Computed values

compound, symmetry, case, method, result, lab value
SnZrCa2N4, "P2/m, No. 10", -, GGA-PBEsol, lowest Γ-point phonon frequency excluding acoustic modes (imaginary reported as negative) 90.32 cm^-1, -
ScIrPdIn, I-4m2, -, LDA, lowest Γ-point phonon frequency excluding acoustic modes (imaginary reported as negative) 117.3 cm^-1, -
ditantalum pentoxide (Ta2O5), "Cmmm, No. 65", +2.4% (010) biaxial strain, r2SCAN+D3(BJ)-ATM, lowest Γ-point phonon frequency excluding acoustic modes (imaginary reported as negative) -237.4 cm^-1; mean high-frequency relative permittivity 5.047; zero-frequency electronic refractive index (directional average) 2.247, "unstrained Ta2O5 (phase not stated): electronic permittivity = 4.84 (refractive index squared), refractive index = 2.28 (at 400 nm)"
InCu2Ba, "R-3m, No. 166", -, GGA-PBEsol, lowest Γ-point phonon frequency excluding acoustic modes (imaginary reported as negative) 56.37 cm^-1; phonon-limited basal-plane resistivity at 300 K 19.35 μΩ cm; c-axis electron-phonon resistivity at 300 K 114.6 μΩ cm; electron-phonon coupling constant λ 0.548; electron mean free path at 300 K 5.643 nm, -